formula  case  functional  remark  quadrupole coupling C_Q of ⁶⁷Zn [MHz]
non-crystalline In–Ga–Zn oxide with [In]:[Ga]:[Zn] = 1:4:1  Zn atom (bonded to 4 O; 3.87 Å from the defect) at an O vacancy (charge 0; the missing O was bonded to 1 In and 2 Ga; nearest metals In at 1.2 Å, Ga at 1.6 Å, Ga at 3.2 Å, Ga at 3.3 Å and Ga at 3.4 Å)  LAK on r²SCAN geometries  such values missed their lab check; a learned potential made the glass; includes a lasting rearrangement of the glass  28.2